Calculated properties

Q: What does PBEsol ΔSCF on r2SCAN+rVV10 geometries give for a surface O atom (bonded to H and Hf, and to Si of the adsorbate; 0.1 Å above the adsorbate-free surface's top heavy atom) beside intact adsorbed Si(OEt)4 on hydroxylated m-HfO₂(-111) with terminal and bridging OH coverages of 2.3 and 2.3 nm⁻² (adsorbed at an areal density of 0.76/nm²) (remark: its lab check passed, but had no case like this)?
A: The core-level O 1s binding energy (from the vacuum level of the adsorbate-free surface, calibrated to one measured line) is 537.20 eV and the core-level O 1s binding-energy shift (relative to the substrate's own line) is 1.85 eV.

Task: estimate the rev-vdW-DF2 on r2SCAN+rVV10 geometries result for the reaction Si-H + HBr → Si-Br + H2 of one molecule with one Si-H bond in SiN:H (amorphous, H content 20 at.%, model Si₄₄N₆₂H₂₆) (minimum from a search over such bonds) (remark: the same calculation in r2SCAN+rVV10 missed its lab check on reaction energies; the glass is a bond-switching model).
Answer: reaction energy (from the free gas and the empty glass, with the by-product removed to the gas, negative if favourable) -1.18 eV

Task: estimate the r2SCAN+rVV10 result for rutile TiO₂ with 1 Ti replaced by Sc and 1 O by Cl in a supercell of 8 formula units (most stable configuration found, cell and ions fully relaxed, Cm symmetry) (remark: not checked against measurements).
Answer: mean bond length of Ti 1.932 Å, shortest bond of Ti 1.783 Å, effective coordination number of Ti 5.2, largest displacement of Ti from its ideal site 0.39 Å, mean bond length of Sc 2.117 Å and shortest bond of Sc 2.098 Å

Task: estimate the harmonic transition-state theory on rev-vdW-DF2 result for the reaction PtCl(CO)2* → PtCl(CO)* + CO* on Si-terminated PtSi(011) (axes b < a < c) (remark: this method missed its lab check on barriers; the barrier may be too low, as DFT didn't follow the whole path).
Answer: log10 of the backward rate constant in s⁻¹ (300 °C, per site at unit coverages) 4.2

Task: estimate the ωB97M-V/SMD//B3LYP-D4 result for Si–C bond cleavage in the SiC or SiCO cluster model Si(OH)₃-CH₂SiH₃ by F⁻ in aqueous solution (with 4 extra explicit water molecules and 1 M etchant, via an associative route) (remark: this method missed its lab check).
Answer: gas-phase electronic part of the Gibbs energy barrier at 25 °C -19.9 kJ/mol, continuum solvation part of the Gibbs energy barrier at 25 °C 93.8 kJ/mol, zero-point part of the Gibbs energy barrier at 25 °C 5.5 kJ/mol, thermal enthalpy part of the Gibbs energy barrier at 25 °C -2.4 kJ/mol and entropic (-TΔS) part of the Gibbs energy barrier at 25 °C 59.5 kJ/mol

Task: estimate the ωB97X-D3(BJ) result for the activated complex through which IrF₆ and Zn(C₂H₅)₂ exchange ligands in the gas phase to form Ir(C₂H₅)F₅ and Zn(C₂H₅)F (quartet path, step 2 of 2).
Answer: Ir-F distance (bond that the reaction breaks) 2.33 Å, Ir-F Mayer bond order (bond that the reaction breaks) 0.20, Zn-C distance (bond that the reaction breaks) 4.42 Å, Zn-C Mayer bond order (bond that the reaction breaks) 0.00, Ir-C distance (bond that the reaction forms) 2.81 Å and Ir-C Mayer bond order (bond that the reaction forms) 0.38

Task: estimate the detailed balance with unit sticking on r2SCAN+rVV10//rev-vdW-DF2 result for adsorbed cyclic CH(SiH₃)CHCHCHCH on the CoSi₂(110) surface exposing both Co and Si (remark: the same calculation in rev-vdW-DF2 missed its lab check on binding energies).
Answer: log10 of the desorption rate constant in s⁻¹ (200 °C) 1.1, log10 of the desorption rate constant in s⁻¹ (300 °C) 4.1 and log10 of the desorption rate constant in s⁻¹ (400 °C) 6.2

Task: estimate the DFT-r2SCAN result for annealed hcp Ru(10-10) surface with 4.3 randomly deposited Cl atoms per nm² (mean of 2 samples, cut with its top layer 0.78 Å above the next, 92 Å² surface cell) (remark: not checked against measurements).
Answer: fraction of reflected electrons that keep their in-plane wavevector 0.65 and fraction of electrons reflected into another band 0.58

Task: estimate the ωB97M-V//ωB97X-D3(BJ) result for the gas-phase dissociation WF5(OSiMe3)⁺ → WF5 + OSiMe3⁺ (rearranged) (remark: not checked against measurements).
Answer: dissociation energy at 0 K 0.52 eV

Q: What does HISS give for an N dangling bond (backed by two Si) with added F near the interface of nitrided SiO2 on Si(001) (2.0 Å into the a-SiO₂ from interface 2) (remark: one site in one model; the site was built around H, so may be tight; a lower structure may be missing; not checked against measurements)?
A: The binding energy (positive if bound) relative to a free F atom (charge 0 before and after) is 2.61 eV, the binding energy (positive if bound) relative to a free F atom (Fermi level at the VBM of Si) is 2.61 eV, the binding energy (positive if bound) relative to a free F atom (Fermi level at mid-gap of Si) is 1.96 eV and the binding energy (positive if bound) relative to a free F atom (Fermi level at the CBM of Si) is 1.26 eV.

Q: What does r2SCAN+rVV10 with PBEsol's Born charges and ε∞ give for the perovskite compound SrCeO₃ (single-domain Pnma phase at 0 K, lattice fixed at its stress-free parameters, a ≤ b ≤ c in pseudocubic notation)?
A: The lowest principal static permittivity is 21.8, the middle principal static permittivity is 22.8 and the highest principal static permittivity is 32.8.

Task: estimate the DFT-HSE06 result for Al₂O₃/Ge(001) interface with a nearby oxygen vacancy (1.4 Å into the amorphous Al2O3 from interface 1, the upper (001) face of Ge against Al2O3, at a site bonded to 1 Al + 1 Ge, Fermi level at the VBM of Ge, against O2 molecules) (remark: one site in one model; includes a wider rearrangement of the stack; the carrier is trapped on other atoms nearby; not checked against measurements).
Answer: formation energy (charge +1) 2.66 eV

Q: What does DFT-r2SCAN give for a Zn atom (bonded to 4 O; 2.67 Å from the defect) at an O vacancy holding one H (charge +1; as H on metal; the missing O was bonded to 1 In and 4 Zn; nearest metals Zn at 1.8 Å, Zn at 2.2 Å, In at 2.2 Å, Zn at 2.6 Å and Zn at 2.7 Å) in amorphous In-Zn oxide (In:Zn = 1:5) (remark: such values missed their lab check; a learned potential made the glass)?
A: The quadrupole coupling C_Q of ⁶⁷Zn is -16.2 MHz and the field-gradient asymmetry η is 0.40.

Task: estimate the optB88-vdW//rev-vdW-DF2 result for CF₃C(O)O(ads) → CF₃CO(ads) + O(ads) on the Rh(211) surface (remark: not checked against measurements).
Answer: reaction energy (each species adsorbed separately) 0.27 eV

Task: estimate the transition-state theory on r2SCAN+rVV10 result for the etch step Cl2(g) → Cl (held as an anion, near the surface but with no covalent bond to it) + Cl (on a further Si and a further Si), with the surface's Si-Si parted (the first reaction of Cl2 near the Ge-Si back bond of (*Si)2(*SiCl)GeCl; Ge in place of the reacting Si atom) on Si(100)-(2×1):Cl with one Cl on each dimer atom (surface unit cell of 1.18 nm²) (remark: this method missed its lab check on barriers; another bond may react more easily).
Answer: log10 of the rate of crossing the barrier in s⁻¹ (from the gas at 1 Torr, per free site, 25 °C) -8.8, log10 of the rate of crossing the barrier in s⁻¹ (from the gas at 1 Torr, per free site, 250 °C) -4.1, log10 of the rate of crossing the barrier in s⁻¹ (from the gas at 1 Torr, per free site, 600 °C) -1.5, log10 of the rate constant of crossing the barrier in s⁻¹ (from the adsorbed state, 25 °C) -2.1 and log10 of the rate constant of crossing the barrier in s⁻¹ (from the adsorbed state, 250 °C) 3.7

Task: estimate the optB88-vdW//r2SCAN+rVV10 result for the reaction Mo(cht)(CO)3 → Mo(cht)(CO)3* (between the inhibitors; Mo(cht)(CO)3 = tricarbonyl(cycloheptatriene)molybdenum) at a full inhibitor layer of ethanol (bound by EtOH → C2H5O* + ½ H2; 5.9 per nm²) on clean molybdenum (110) surface (1.54 nm² surface unit cell) (remark: not checked against measurements; the inhibitors move aside, over an unknown barrier; the top may be a constrained point on the way into the layer).
Answer: transition-state energy (relative to the separated reactants) 1.32 eV and activation barrier (from the adsorbed state) 2.07 eV

Task: estimate the r2SCAN+rVV10 result for a (100)-oriented TiO₂/SiO₂ superlattice in the rutile structure (2 and 1 cation planes in turn, stress-free, space group Pnnm, the ideal rutile cell's axes) (remark: this method missed its lab check; undoped rutile TiO2 comes out much too soft).
Answer: soft-mode frequency along a 163 cm-1, soft-mode frequency along b 189 cm-1, soft-mode frequency along c 166 cm-1, soft-mode share of the ionic permittivity along a 0.20, soft-mode share of the ionic permittivity along b 0.14 and soft-mode share of the ionic permittivity along c 0.71

Q: What does r2SCAN+rVV10 give for monoclinic (P21/c) Hf0.5Zr0.5O2 with Fe on 6.25% of the cation sites and compensating vacancies on 1.56% of the O sites (stress-free, one quasi-random Hf15Zr15Fe2O63 cell)?
A: The effective coordination number of Fe is 5.4, the mean bond length of Fe is 2.038 Å, the effective coordination number of Hf is 6.7, the mean bond length of Hf is 2.125 Å, the effective coordination number of Zr is 6.6 and the mean bond length of Zr is 2.133 Å.

Q: What does BEEF-vdW on rev-vdW-DF2 geometries give for an ordered monolayer of the thiol C12H26S (R-SH → RS* + ½ H2, R = dodecyl) on bare Ta(110) substrate (grafting density 4.35 molecules/nm², 1 per simulation cell) (remark: not checked against measurements)?
A: The reaction energy per molecule (from the uncoated surface and the gas, negative if favourable) is -3.31 eV and the work function of the uncoated surface is 5.01 eV.

Q: What does PBE0-D3(BJ)//ωB97X-D3(BJ) give for vapor-phase SiH₂ insertion into a bond of Al(CH₃)₂Cl producing Al(SiH₂CH₃)(CH₃)Cl?
A: The reaction enthalpy at 298 K is -240.2 kJ/mol.

Q: What does r2SCAN-D4//ωB97X-D3(BJ) give for the gas-phase ligand exchange RuCp2 + Al(CH3)3 → Ru(CH3)Cp + Al(CH3)2Cp (remark: not checked against measurements)?
A: The reaction enthalpy at 298 K is 290.8 kJ/mol.

Q: What does CCSD(T)//ωB97X-D3(BJ) give for gas-phase GaH₃ fragmenting into GaH₂ and atomic hydrogen (remark: not checked against measurements)?
A: The bond dissociation energy at 0 K is 3.44 eV.

Task: estimate the PBE0-D3(BJ)/SMD//B3LYP-D4 with 12 explicit outer waters result for [Ag(H₂O)₄]⁺(aq) + C₂H₃N₃(aq) ⇌ [Ag(C₂H₃N₃)(H₂O)₂]⁺(aq) + 2 H₂O (ligand, in any protonation state: 1,2,4-triazole) (remark: the same calculation in ωB97M-V/SMD missed its lab check; the method's mean absolute error on like measurements is 2.2 log units).
Answer: log10 of the binding constant at 25 °C 0.2

Q: What does HISS give for nitrogen incorporated in place of oxygen in the amorphous Ga₂O₃ network (site: O, original coordination: 3 Ga (1.82, 1.91, 1.95 Å), Fermi level: CBM, reference states: ½N₂ and ½O₂) (remark: a learned potential made the glass; not checked against measurements, and a related check on crystals missed; a single hole may be bound too weakly; one site in one model)?
A: The formation energy (charge 0) is 5.16 eV.